Relaxed structures from a DFT study of interstitial Al at the C core of the basal 30° Shockley partial in SiC (P63mc)

They can include metastable forms and reference structures, such as a clean host or a free molecule. Learned potentials proposed many of the starting structures, and made any amorphous part.

The defect in the dipole's cell (AlC448Si448, charge -1), relaxed in r2SCAN:
897
Lattice="19.1785 -20.1684 -0.681 18.2296 20.1684 0.7312 0 0 12.3107" pbc="T T T"
Si 20.822 -2.199 0.136
C 15.377 -0.332 0.082
C 17.266 -17.956 0.19
Si 20.831 -17.334 0.192
C 20.887 -15.442 0.25
C 20.9 -5.354 0.244
Si 19.11 -4.73 0.232
C 19.056 -2.836 0.162
C 24.434 -2.8 0.187
Si 15.498 -2.22 0.201
Si 26.21 -2.136 0.198
C 15.551 -15.434 0.287
Si 19.113 -14.813 0.261
C 19.144 -12.914 0.297
C 24.502 -12.924 0.32
Si 15.588 -12.29 0.328
Si 20.928 -12.291 0.296
C 15.593 -10.402 0.325
C 20.934 -10.398 0.305
Si 17.371 -9.775 0.305
Si 22.716 -9.763 0.326
C 17.362 -7.88 0.285
C 22.707 -7.861 0.318
Si 15.584 -7.265 0.301
Si 20.921 -7.245 0.285
C 15.562 -5.378 0.274
Si 13.785 -4.765 0.322
Si 24.475 -4.696 0.28
C 13.741 -2.873 0.29
C 13.807 -12.904 0.368
C 10.258 -10.388 0.427
C 26.288 -10.401 0.386
Si 12.037 -9.774 0.376
C 12.032 -7.886 0.357
Si 10.256 -7.274 0.412
Si 26.285 -7.211 0.392
C 10.254 -5.383 0.422
C 26.281 -5.299 0.359
Si 11.902 0.394 0.37
Si 28.07 -9.767 0.452
C 28.066 -7.854 0.476
Si 8.47 -4.785 0.508
Si 29.894 -4.698 0.543
C 10.276 -0.472 0.525
C 31.672 -5.35 0.596
C 8.466 -2.905 0.571
C 29.938 -2.801 0.603
Si 10.202 -2.327 0.593
Si 5 -2.216 0.645
C 3.221 -2.843 0.659
Si 31.751 -2.19 0.689
C 5.09 -0.325 0.73
Si 8.631 0.274 0.723
C 31.877 -0.297 0.836
Si 3.329 0.315 0.763
Si 35.416 0.324 0.835
Si 30.141 0.346 0.91
C 3.425 2.203 0.868
Si 7.03 2.8 0.938
C 8.821 2.14 0.998
C 30.199 2.243 1.026
Si 33.737 2.845 0.961
C 7.082 4.694 0.999
Si 5.296 5.34 0.966
Si 7.111 7.862 1.045
Si 28.479 2.971 1.142
Si 10.69 5.302 1.127
Si 32.018 5.372 1.071
C 10.691 7.216 1.129
C 28.489 4.828 1.164
Si 26.711 5.42 1.241
C 26.709 7.299 1.233
Si 12.472 7.857 1.208
Si 28.49 7.904 1.174
C 12.465 9.757 1.216
Si 24.926 10.4 1.227
C 24.928 12.283 1.221
Si 12.471 12.925 1.247
C 24.997 2.253 1.314
C 12.502 4.708 1.265
C 23.182 4.754 1.322
Si 16.078 5.351 1.327
Si 21.405 5.373 1.342
C 16.053 7.247 1.284
C 21.385 7.265 1.31
Si 17.828 7.877 1.304
Si 23.155 7.897 1.285
C 17.818 9.766 1.291
C 23.15 9.777 1.265
Si 14.248 10.392 1.261
Si 19.596 10.4 1.291
C 14.252 12.292 1.28
C 19.601 12.293 1.297
Si 17.825 12.917 1.306
Si 23.156 12.91 1.267
C 17.85 14.805 1.337
C 23.174 14.794 1.296
Si 16.078 15.439 1.336
Si 21.407 15.433 1.333
Si 25.075 0.354 1.437
C 14.348 2.196 1.425
C 19.705 2.216 1.425
Si 12.534 2.83 1.371
Si 17.918 2.838 1.423
Si 23.223 2.866 1.37
C 17.866 4.727 1.357
C 16.129 17.334 1.397
Si 17.918 17.967 1.413
C 23.345 -0.297 1.526
Si 19.809 0.321 1.532
C 17.997 19.859 1.491
C 18.059 -0.323 1.571
Si 14.523 0.302 1.642
C 19.927 -17.959 1.716
Si 18.164 -17.328 1.737
C 16.401 -2.85 1.736
C 21.734 -2.823 1.697
Si 18.158 -2.211 1.689
Si 23.504 -2.181 1.691
C 18.214 -15.439 1.794
Si 16.447 -14.808 1.826
Si 21.789 -14.813 1.8
C 21.82 -12.913 1.835
Si 18.255 -12.293 1.839
C 18.262 -10.403 1.842
Si 20.041 -9.77 1.841
C 14.701 -7.89 1.849
C 20.033 -7.873 1.826
Si 18.251 -7.257 1.818
C 18.229 -5.368 1.782
C 23.584 -5.334 1.821
Si 16.448 -4.744 1.796
Si 21.786 -4.718 1.777
C 27.206 -2.72 1.817
Si 12.87 -2.251 1.849
C 12.796 -0.368 1.803
C 16.473 -12.913 1.859
Si 12.926 -12.278 1.917
Si 23.607 -12.294 1.856
C 12.929 -10.398 1.907
C 23.611 -10.395 1.871
Si 14.707 -9.779 1.87
Si 25.394 -9.759 1.915
C 25.388 -7.847 1.92
Si 12.923 -7.283 1.888
Si 23.599 -7.23 1.862
C 12.912 -5.403 1.876
Si 27.192 -4.653 1.904
Si 9.365 -9.774 1.972
C 9.363 -7.893 1.956
Si 7.586 -7.279 2.022
Si 28.965 -7.222 2.033
C 7.592 -5.404 2.048
Si 11.139 -4.801 1.973
C 11.13 -2.917 2.031
C 28.975 -5.317 2.051
Si 5.829 -4.751 2.107
Si 7.624 -2.243 2.148
Si 29.051 -2.158 2.144
Si 32.579 -4.721 2.158
C 5.856 -2.86 2.17
C 32.629 -2.825 2.226
Si 2.344 -2.205 2.21
C 7.74 -0.356 2.247
Si 34.428 -2.199 2.263
C 2.42 -0.314 2.283
Si 0.664 0.322 2.309
Si 5.983 0.3 2.295
Si 27.635 0.551 2.347
C 34.515 -0.306 2.362
Si 32.759 0.332 2.4
C 6.108 2.184 2.445
Si 4.333 2.828 2.428
C 29.273 -0.292 2.455
C 32.842 2.22 2.495
C 4.388 4.719 2.489
Si 9.775 2.739 2.618
Si 31.091 2.861 2.566
C 9.79 4.654 2.633
C 31.124 4.751 2.616
Si 7.998 5.314 2.564
C 8.009 7.226 2.59
C 27.618 2.37 2.706
Si 29.371 5.416 2.695
C 29.378 7.295 2.705
Si 9.793 7.852 2.658
C 9.787 9.758 2.681
Si 11.569 10.396 2.745
Si 25.851 2.918 2.825
C 25.826 4.792 2.798
Si 13.402 5.344 2.806
Si 24.055 5.397 2.845
C 13.379 7.241 2.764
C 24.044 7.283 2.822
Si 15.157 7.871 2.812
Si 20.494 7.885 2.846
Si 25.819 7.903 2.778
C 15.145 9.762 2.806
C 20.486 9.771 2.829
C 25.816 9.779 2.758
Si 16.925 10.397 2.828
Si 22.261 10.403 2.808
C 11.569 12.303 2.771
C 16.93 12.292 2.84
C 22.266 12.291 2.808
Si 15.151 12.917 2.828
Si 20.493 12.916 2.836
C 11.607 2.131 2.882
C 22.357 2.231 2.928
Si 20.579 2.849 2.95
C 15.195 4.72 2.87
C 20.528 4.737 2.892
Si 18.748 5.362 2.889
C 18.722 7.256 2.85
C 15.176 14.808 2.86
C 20.514 14.802 2.866
Si 18.746 15.438 2.884
C 18.792 17.33 2.941
C 26.054 -0.246 2.991
Si 22.45 0.336 3.045
C 17.046 2.207 2.974
Si 15.25 2.833 2.952
C 20.704 -0.311 3.091
Si 17.182 0.313 3.102
C 19.059 -2.837 3.241
Si 20.821 -2.199 3.215
C 15.454 -0.338 3.157
C 17.265 -17.956 3.266
Si 20.826 -17.331 3.269
C 20.884 -15.44 3.328
Si 19.111 -14.812 3.339
C 20.9 -5.355 3.323
Si 19.112 -4.731 3.31
C 24.449 -2.787 3.264
Si 15.521 -2.226 3.273
Si 26.237 -2.116 3.282
Si 11.81 0.25 3.322
C 15.551 -15.434 3.364
C 13.808 -12.905 3.445
C 19.142 -12.914 3.374
C 24.501 -12.922 3.397
Si 15.588 -12.293 3.406
Si 20.927 -12.291 3.374
C 15.595 -10.408 3.403
C 20.933 -10.398 3.383
Si 17.374 -9.778 3.382
Si 22.715 -9.764 3.404
C 12.034 -7.902 3.435
C 17.368 -7.884 3.363
C 22.707 -7.862 3.396
Si 15.591 -7.271 3.378
Si 20.921 -7.246 3.364
C 15.577 -5.386 3.351
C 26.283 -5.298 3.435
Si 13.802 -4.775 3.394
Si 24.481 -4.689 3.357
C 13.779 -2.888 3.352
C 10.256 -10.392 3.504
C 26.288 -10.401 3.464
Si 12.038 -9.783 3.454
Si 28.07 -9.766 3.529
Si 10.25 -7.304 3.489
Si 26.285 -7.21 3.469
C 10.245 -5.439 3.499
C 28.067 -7.854 3.554
Si 8.475 -4.796 3.585
Si 29.893 -4.699 3.625
C 8.476 -2.92 3.648
Si 10.237 -2.325 3.618
C 31.671 -5.349 3.674
C 3.207 -2.846 3.736
C 29.934 -2.803 3.693
Si 4.98 -2.216 3.722
Si 31.747 -2.185 3.773
C 5.05 -0.325 3.798
Si 3.306 0.318 3.835
C 31.857 -0.293 3.932
Si 8.579 0.265 3.852
Si 35.417 0.324 3.911
C 3.416 2.205 3.946
Si 30.101 0.354 4.006
Si 7.024 2.804 4.02
Si 33.737 2.846 4.038
Si 5.295 5.342 4.044
C 8.808 2.14 4.083
C 30.203 2.241 4.11
C 7.079 4.697 4.078
Si 32.019 5.371 4.148
Si 7.111 7.862 4.123
C 10.219 -0.509 4.154
Si 28.474 2.927 4.229
C 28.485 4.803 4.245
Si 10.696 5.299 4.2
C 10.694 7.215 4.205
C 12.506 4.692 4.327
Si 26.712 5.413 4.319
C 26.709 7.294 4.311
Si 12.473 7.859 4.286
Si 28.488 7.903 4.251
C 12.465 9.759 4.294
C 23.149 9.776 4.342
Si 14.248 10.393 4.339
Si 24.925 10.397 4.304
C 24.926 12.279 4.298
Si 12.471 12.925 4.325
Si 23.154 12.908 4.344
C 24.996 2.262 4.389
Si 12.538 2.798 4.413
Si 23.224 2.866 4.446
C 17.868 4.728 4.436
C 23.181 4.754 4.399
Si 16.08 5.353 4.406
Si 21.404 5.373 4.42
C 16.055 7.249 4.363
C 21.384 7.265 4.387
Si 17.829 7.878 4.383
Si 23.154 7.896 4.362
C 17.818 9.766 4.369
Si 19.596 10.4 4.369
C 14.252 12.293 4.358
C 19.601 12.292 4.374
Si 17.825 12.916 4.383
C 17.85 14.804 4.414
C 23.168 14.79 4.373
Si 16.078 15.439 4.414
Si 21.402 15.431 4.41
Si 25.113 0.371 4.498
C 14.362 2.192 4.488
C 19.709 2.217 4.505
Si 17.922 2.839 4.503
C 16.128 17.333 4.474
Si 17.916 17.966 4.49
C 23.363 -0.288 4.588
Si 19.815 0.322 4.617
C 17.995 19.859 4.566
C 18.071 -0.322 4.661
Si 14.557 0.297 4.665
C 19.924 -17.958 4.795
Si 18.162 -17.328 4.815
C 16.41 -2.852 4.818
C 21.737 -2.82 4.774
Si 18.164 -2.21 4.771
Si 23.508 -2.173 4.764
C 12.869 -0.381 4.755
C 18.212 -15.438 4.873
Si 16.446 -14.808 4.904
Si 21.787 -14.811 4.878
C 16.472 -12.913 4.938
C 21.819 -12.912 4.913
Si 18.254 -12.294 4.918
Si 23.607 -12.295 4.934
C 18.262 -10.404 4.921
C 23.611 -10.395 4.95
Si 14.711 -9.785 4.947
Si 20.041 -9.771 4.919
C 14.71 -7.901 4.926
C 20.034 -7.874 4.904
Si 18.253 -7.258 4.896
Si 23.599 -7.23 4.938
C 12.934 -5.433 4.946
C 18.233 -5.369 4.861
C 23.585 -5.334 4.895
Si 16.453 -4.745 4.874
Si 21.788 -4.717 4.854
C 27.197 -2.73 4.898
Si 12.893 -2.273 4.885
Si 12.927 -12.28 4.994
C 12.931 -10.402 4.986
Si 25.394 -9.759 4.993
C 9.358 -7.907 5.038
C 25.389 -7.846 4.998
Si 12.934 -7.3 4.962
Si 11.16 -4.855 5.015
Si 27.189 -4.657 4.983
C 11.182 -3.025 5.015
Si 9.363 -9.782 5.053
Si 7.585 -7.283 5.099
Si 28.965 -7.224 5.111
C 7.587 -5.409 5.124
C 28.973 -5.321 5.13
Si 5.822 -4.757 5.181
Si 32.581 -4.722 5.235
C 5.836 -2.87 5.24
Si 7.595 -2.248 5.199
Si 29.022 -2.146 5.223
C 32.634 -2.828 5.302
Si 2.336 -2.206 5.288
Si 34.431 -2.199 5.34
C 7.605 -0.361 5.3
C 2.41 -0.313 5.362
C 34.524 -0.306 5.438
Si 0.657 0.322 5.388
Si 5.913 0.305 5.365
C 29.16 -0.262 5.516
Si 32.772 0.333 5.47
C 6.092 2.187 5.521
Si 4.325 2.834 5.506
C 32.846 2.221 5.573
Si 31.096 2.863 5.641
C 4.384 4.723 5.566
Si 8.002 5.312 5.639
Si 9.796 2.742 5.679
C 9.796 4.655 5.707
C 31.125 4.752 5.693
C 8.01 7.225 5.667
Si 9.793 7.851 5.734
C 27.589 2.373 5.779
Si 29.372 5.418 5.765
C 13.377 7.236 5.839
C 29.378 7.296 5.78
C 9.788 9.758 5.758
C 25.813 9.774 5.836
Si 11.569 10.396 5.823
C 11.569 12.302 5.849
C 10.246 -0.521 5.909
C 11.641 2.153 5.938
Si 25.837 2.929 5.9
C 15.193 4.717 5.946
C 25.821 4.798 5.878
Si 13.398 5.336 5.875
Si 24.051 5.399 5.923
C 18.722 7.256 5.929
C 24.041 7.283 5.899
Si 15.155 7.869 5.89
Si 20.494 7.884 5.924
Si 25.817 7.9 5.855
C 15.144 9.761 5.884
C 20.485 9.77 5.907
Si 16.925 10.396 5.906
Si 22.261 10.401 5.886
C 16.931 12.291 5.918
C 22.265 12.289 5.886
Si 15.152 12.917 5.906
Si 20.492 12.915 5.914
C 15.177 14.807 5.938
C 20.512 14.8 5.944
C 25.947 -0.284 6.047
C 22.36 2.231 6.007
Si 15.245 2.829 6.021
Si 20.58 2.848 6.03
C 20.529 4.737 5.972
Si 18.748 5.362 5.968
Si 18.743 15.437 5.962
C 18.786 17.33 6.019
Si 22.462 0.336 6.118
Si 27.589 0.555 6.143
C 17.042 2.207 6.051
C 15.433 -0.334 6.233
C 20.713 -0.31 6.173
Si 11.882 0.265 6.173
Si 17.17 0.313 6.183
C 17.265 -17.956 6.346
Si 20.824 -17.33 6.348
C 19.061 -2.835 6.323
C 24.433 -2.8 6.343
Si 15.518 -2.222 6.346
Si 20.825 -2.199 6.295
C 15.551 -15.434 6.443
C 20.883 -15.439 6.406
Si 19.111 -14.811 6.417
C 17.368 -7.884 6.441
Si 20.922 -7.246 6.441
C 15.576 -5.385 6.428
C 20.901 -5.354 6.401
Si 19.113 -4.731 6.389
Si 24.475 -4.696 6.435
C 13.775 -2.882 6.423
Si 26.209 -2.136 6.354
C 13.807 -12.905 6.525
C 19.142 -12.913 6.453
C 24.504 -12.926 6.475
Si 15.588 -12.293 6.485
Si 20.927 -12.291 6.453
C 15.595 -10.408 6.483
C 20.934 -10.397 6.461
C 26.288 -10.401 6.541
Si 12.039 -9.784 6.532
Si 17.373 -9.777 6.461
Si 22.716 -9.764 6.482
C 12.034 -7.903 6.511
C 22.708 -7.861 6.474
Si 15.591 -7.27 6.455
Si 26.285 -7.211 6.548
C 26.281 -5.298 6.515
Si 13.801 -4.773 6.462
Si 10.258 -2.332 6.462
C 10.256 -10.393 6.585
Si 28.07 -9.767 6.607
C 28.066 -7.854 6.632
Si 10.25 -7.306 6.565
C 10.245 -5.443 6.562
Si 8.478 -4.792 6.647
Si 29.894 -4.698 6.698
C 8.488 -2.909 6.689
C 31.672 -5.349 6.751
C 3.202 -2.848 6.813
C 29.938 -2.801 6.758
Si 4.971 -2.218 6.794
Si 31.752 -2.19 6.844
Si 8.647 0.24 6.758
C 5.027 -0.327 6.881
Si 3.293 0.319 6.919
C 31.878 -0.297 6.991
Si 35.415 0.324 6.992
C 3.413 2.206 7.024
Si 30.142 0.346 7.066
C 8.842 2.111 7.138
Si 7.038 2.785 7.087
Si 33.736 2.845 7.117
Si 5.299 5.336 7.12
C 30.2 2.243 7.181
C 7.089 4.685 7.152
Si 32.018 5.371 7.228
Si 7.112 7.862 7.2
Si 28.48 2.971 7.298
C 28.489 4.828 7.32
Si 10.695 5.302 7.276
C 10.692 7.216 7.283
Si 28.489 7.9 7.331
C 12.503 4.699 7.404
Si 26.71 5.418 7.397
C 16.053 7.246 7.441
C 26.708 7.297 7.389
Si 12.473 7.856 7.363
Si 23.154 7.895 7.441
C 12.465 9.757 7.371
C 17.817 9.766 7.447
C 23.148 9.775 7.421
Si 14.248 10.392 7.416
Si 19.595 10.399 7.447
Si 24.925 10.396 7.382
C 14.252 12.292 7.436
C 24.925 12.277 7.376
Si 12.471 12.925 7.402
Si 23.153 12.906 7.422
C 24.997 2.253 7.471
Si 12.536 2.813 7.475
Si 23.223 2.865 7.527
C 17.865 4.727 7.515
C 23.182 4.753 7.478
Si 16.076 5.35 7.484
Si 21.404 5.372 7.499
C 21.384 7.265 7.466
Si 17.828 7.877 7.461
C 19.601 12.292 7.453
Si 17.825 12.916 7.462
C 17.849 14.804 7.493
C 23.166 14.787 7.45
Si 16.078 15.439 7.492
Si 21.4 15.43 7.487
Si 25.076 0.354 7.594
C 14.349 2.195 7.564
C 19.704 2.216 7.583
Si 17.916 2.838 7.581
C 16.127 17.333 7.554
Si 17.915 17.966 7.57
C 17.994 19.859 7.649
C 18.056 -0.321 7.742
C 23.346 -0.297 7.685
Si 14.501 0.303 7.725
Si 19.808 0.321 7.697
Si 18.158 -2.21 7.849
Si 23.505 -2.181 7.848
C 12.758 -0.365 7.768
C 19.926 -17.959 7.874
Si 18.163 -17.328 7.894
C 18.229 -5.367 7.94
Si 21.786 -4.718 7.934
C 16.401 -2.847 7.896
C 21.734 -2.823 7.856
Si 12.865 -2.25 7.931
C 18.213 -15.438 7.95
Si 16.446 -14.807 7.983
Si 21.79 -14.813 7.954
C 16.473 -12.913 8.017
C 21.82 -12.914 7.99
Si 18.255 -12.293 7.996
Si 23.608 -12.296 8.011
C 18.261 -10.403 8
C 23.611 -10.396 8.027
Si 14.708 -9.779 8.025
Si 20.041 -9.77 7.997
C 14.703 -7.891 8.003
C 20.032 -7.872 7.982
Si 12.926 -7.286 8.036
Si 18.251 -7.256 7.974
Si 23.599 -7.23 8.018
C 12.918 -5.407 8.018
C 23.584 -5.334 7.977
Si 16.448 -4.742 7.951
C 11.137 -2.942 7.999
C 27.207 -2.72 7.973
Si 12.926 -12.279 8.074
C 12.929 -10.398 8.066
Si 9.365 -9.775 8.133
Si 25.394 -9.759 8.071
C 9.362 -7.895 8.12
C 25.388 -7.847 8.076
Si 11.144 -4.818 8.058
Si 27.192 -4.653 8.06
Si 7.585 -7.281 8.174
Si 28.965 -7.222 8.188
C 7.588 -5.407 8.192
C 28.975 -5.317 8.206
Si 7.604 -2.247 8.241
Si 5.824 -4.755 8.253
Si 32.58 -4.721 8.314
C 5.843 -2.866 8.304
Si 29.052 -2.158 8.299
C 7.688 -0.362 8.303
C 32.629 -2.825 8.382
Si 2.341 -2.206 8.369
Si 34.428 -2.199 8.42
C 2.414 -0.314 8.448
Si 5.955 0.299 8.406
C 34.516 -0.306 8.52
Si 0.661 0.322 8.47
Si 27.636 0.551 8.503
C 29.273 -0.292 8.61
Si 32.76 0.332 8.557
C 6.107 2.181 8.592
Si 4.334 2.829 8.58
C 4.389 4.719 8.643
C 32.842 2.22 8.651
Si 9.782 2.748 8.748
Si 31.092 2.861 8.722
Si 8 5.313 8.715
C 8.009 7.225 8.744
C 9.791 4.657 8.781
C 31.124 4.751 8.772
Si 9.793 7.851 8.812
C 9.787 9.757 8.836
C 27.618 2.37 8.861
Si 29.371 5.416 8.852
C 13.375 7.233 8.918
C 29.378 7.295 8.862
Si 25.819 7.902 8.934
C 25.815 9.778 8.915
Si 11.569 10.395 8.901
C 11.569 12.302 8.926
C 11.623 2.18 9.006
Si 25.851 2.918 8.981
C 15.188 4.713 9.025
C 20.527 4.737 9.049
C 25.827 4.792 8.954
Si 13.394 5.333 8.956
Si 18.746 5.362 9.046
Si 24.055 5.397 9.001
C 18.721 7.256 9.006
C 24.044 7.283 8.977
Si 15.154 7.867 8.968
Si 20.494 7.885 9.002
C 15.144 9.76 8.962
C 20.485 9.77 8.985
Si 16.924 10.395 8.983
Si 22.261 10.402 8.965
C 16.93 12.291 8.996
C 22.266 12.29 8.965
Si 15.151 12.917 8.984
Si 20.492 12.915 8.993
C 15.176 14.808 9.016
C 20.513 14.8 9.024
Si 18.745 15.437 9.041
C 26.055 -0.246 9.147
C 17.03 2.205 9.13
C 22.355 2.231 9.085
Si 15.234 2.825 9.101
Si 20.576 2.849 9.107
C 18.79 17.33 9.099
Si 11.799 0.332 9.163
Si 22.448 0.336 9.203
C 15.373 -0.332 9.308
C 20.702 -0.311 9.252
Si 17.139 0.312 9.258
C 17.266 -17.956 9.423
Si 20.83 -17.333 9.425
C 19.054 -2.836 9.401
C 24.451 -2.787 9.42
Si 10.172 -2.382 9.439
Si 15.5 -2.219 9.42
Si 20.819 -2.199 9.373
Si 26.238 -2.117 9.438
C 10.19 -0.511 9.39
C 15.551 -15.434 9.52
C 20.887 -15.442 9.483
Si 19.113 -14.812 9.495
C 19.144 -12.914 9.53
Si 20.928 -12.291 9.53
C 20.933 -10.398 9.539
Si 17.371 -9.775 9.538
C 17.362 -7.88 9.519
Si 15.584 -7.264 9.532
Si 20.92 -7.246 9.52
C 15.563 -5.376 9.505
C 20.899 -5.354 9.48
Si 13.786 -4.763 9.537
Si 19.109 -4.73 9.467
Si 24.481 -4.689 9.513
C 13.744 -2.865 9.486
C 13.808 -12.904 9.603
C 24.503 -12.925 9.553
Si 15.588 -12.29 9.563
C 15.593 -10.403 9.561
C 26.288 -10.401 9.619
Si 12.037 -9.774 9.61
Si 22.715 -9.764 9.559
C 12.032 -7.887 9.589
C 22.707 -7.862 9.552
Si 10.255 -7.278 9.643
Si 26.286 -7.211 9.624
C 10.251 -5.389 9.64
C 26.284 -5.298 9.591
C 10.257 -10.387 9.663
Si 28.071 -9.767 9.684
C 28.067 -7.854 9.709
Si 8.461 -4.796 9.723
C 31.671 -5.35 9.829
Si 29.893 -4.699 9.781
C 8.451 -2.922 9.755
C 29.934 -2.803 9.849
C 3.218 -2.845 9.892
Si 4.995 -2.217 9.872
Si 31.746 -2.185 9.929
Si 8.582 0.271 9.853
C 5.08 -0.326 9.952
Si 3.323 0.316 9.993
C 31.857 -0.293 10.088
Si 35.418 0.324 10.069
C 3.424 2.203 10.1
Si 30.101 0.354 10.161
C 8.83 2.127 10.214
Si 7.034 2.796 10.166
Si 33.737 2.846 10.194
C 7.085 4.691 10.23
Si 5.298 5.338 10.198
C 30.203 2.241 10.265
Si 32.019 5.372 10.305
Si 7.111 7.862 10.277
Si 28.474 2.928 10.385
C 28.485 4.804 10.401
Si 10.692 5.298 10.356
C 10.691 7.214 10.361
Si 12.471 7.856 10.441
Si 28.489 7.906 10.408
C 12.464 9.756 10.449
C 24.996 2.263 10.545
C 12.498 4.69 10.488
Si 26.713 5.415 10.475
C 16.052 7.246 10.518
C 21.385 7.266 10.543
C 26.71 7.296 10.467
Si 17.828 7.877 10.538
Si 23.154 7.897 10.518
C 17.817 9.765 10.525
C 23.15 9.777 10.498
Si 14.248 10.392 10.494
Si 19.595 10.399 10.525
Si 24.926 10.4 10.46
C 14.252 12.292 10.513
C 19.601 12.292 10.531
C 24.928 12.283 10.454
Si 12.471 12.925 10.48
Si 17.825 12.916 10.54
Si 23.156 12.909 10.5
C 23.173 14.792 10.529
C 14.336 2.189 10.649
Si 12.526 2.798 10.577
Si 23.224 2.867 10.601
C 17.864 4.726 10.591
C 23.182 4.755 10.555
Si 16.075 5.349 10.561
Si 21.405 5.373 10.575
C 17.85 14.804 10.571
Si 16.078 15.439 10.57
Si 21.406 15.432 10.566
C 16.129 17.333 10.631
Si 17.918 17.966 10.648
C 23.364 -0.288 10.743
Si 25.114 0.371 10.653
C 19.7 2.216 10.66
Si 17.912 2.836 10.658
C 17.997 19.859 10.728
C 18.041 -0.322 10.813
Si 14.468 0.303 10.834
Si 19.798 0.32 10.77
C 21.738 -2.82 10.929
Si 18.148 -2.21 10.925
Si 23.509 -2.173 10.92
C 19.93 -17.96 10.95
Si 18.165 -17.329 10.971
C 18.214 -15.439 11.028
Si 21.791 -14.814 11.032
C 18.224 -5.365 11.016
Si 16.44 -4.74 11.03
Si 21.788 -4.717 11.01
C 16.384 -2.844 10.973
Si 12.914 -2.284 11.045
C 12.707 -0.35 10.952
Si 16.447 -14.808 11.06
C 16.473 -12.913 11.094
C 21.82 -12.914 11.068
Si 18.255 -12.293 11.073
Si 23.608 -12.295 11.089
C 12.928 -10.394 11.142
C 18.261 -10.402 11.076
C 23.611 -10.395 11.105
Si 14.704 -9.773 11.102
Si 20.04 -9.769 11.074
Si 25.395 -9.759 11.148
C 14.695 -7.88 11.081
C 20.03 -7.872 11.06
Si 12.916 -7.268 11.117
Si 18.248 -7.255 11.052
Si 23.599 -7.23 11.093
C 12.899 -5.374 11.102
C 23.585 -5.334 11.05
Si 27.189 -4.657 11.138
C 27.198 -2.731 11.054
Al 10.801 -0.844 11.09
Si 12.927 -12.276 11.15
Si 9.367 -9.768 11.209
C 9.366 -7.882 11.194
C 25.389 -7.846 11.153
Si 11.121 -4.767 11.17
C 11.087 -2.848 11.151
Si 7.587 -7.275 11.255
Si 28.965 -7.224 11.266
C 7.594 -5.398 11.28
C 28.973 -5.321 11.285
Si 5.829 -4.75 11.336
Si 32.581 -4.722 11.391
C 5.866 -2.861 11.393
Si 2.35 -2.205 11.445
Si 7.633 -2.239 11.35
Si 29.022 -2.146 11.378
C 7.728 -0.353 11.436
C 32.634 -2.828 11.457
Si 34.431 -2.199 11.496
C 2.431 -0.314 11.522
Si 0.669 0.321 11.546
Si 5.982 0.298 11.507
C 34.523 -0.306 11.594
Si 32.772 0.333 11.625
C 29.159 -0.262 11.671
C 6.112 2.183 11.673
C 32.845 2.221 11.728
Si 4.337 2.828 11.659
C 4.39 4.718 11.721
Si 9.782 2.746 11.846
Si 31.096 2.864 11.796
C 31.125 4.752 11.848
Si 7.998 5.315 11.796
C 8.009 7.226 11.822
C 27.589 2.373 11.934
C 9.79 4.657 11.864
Si 29.373 5.419 11.92
C 29.379 7.298 11.936
Si 9.792 7.851 11.89
C 9.787 9.758 11.913
C 25.821 4.799 12.033
Si 13.394 5.334 12.035
C 13.375 7.234 11.996
Si 15.154 7.868 12.045
Si 25.819 7.905 12.011
C 15.144 9.76 12.039
C 25.818 9.782 11.991
Si 11.569 10.395 11.978
Si 22.261 10.403 12.042
C 11.568 12.302 12.004
C 22.267 12.292 12.042
C 11.631 2.185 12.132
Si 25.837 2.929 12.055
C 15.188 4.714 12.103
C 20.528 4.736 12.125
Si 18.747 5.362 12.122
Si 24.052 5.401 12.078
C 18.722 7.256 12.083
C 24.043 7.286 12.055
Si 20.494 7.885 12.079
C 20.486 9.771 12.062
Si 16.924 10.395 12.061
C 16.93 12.291 12.073
Si 15.151 12.917 12.062
Si 20.493 12.916 12.07
C 15.177 14.807 12.093
C 20.516 14.802 12.101
Si 18.747 15.438 12.118
C 25.947 -0.285 12.201
C 17.03 2.205 12.208
C 22.359 2.23 12.161
Si 15.233 2.826 12.185
Si 20.578 2.848 12.183
C 18.795 17.331 12.176
C 20.709 -0.312 12.32
Si 17.14 0.311 12.335
Si 22.459 0.336 12.269
Si 27.589 0.555 12.298
